Simulation summary

[PBE] Mn3Ti2NbP6 (P-31m): magnetic moment = 0.61 μB per atom